Computed values

compound, system, functional, Cl-Si bond length within the adsorbate [Å]
SiCl4 on Ru/Si-terminated RuSi(110) (CsCl type) with 14.4 Si/nm² precoverage, 0.97 nm² cell, rev-vdW-DF2, 2.04